DFT results

1. 4H-SiC, (Sc_{Si}–Cl_{C}) defect complex, 4H polytype, charge +1, spin 1/2, on the quasi-cubic site of C and the quasi-cubic site of Si, about Cs symmetry, nucleus: Si with 4 C at 1.89 to 1.90 Å and 1 Si at 2.61 Å, 2.61 Å from the atom with the most spin, mean of 2 alike: HSE06 (remark: the isotropic part lacks core polarization) ²⁹Si principal hyperfine coupling constant (smallest in magnitude) -13.5 MHz, ²⁹Si principal hyperfine coupling constant (intermediate in magnitude) -13.9 MHz, ²⁹Si A-tensor eigenvalue of greatest magnitude -19.0 MHz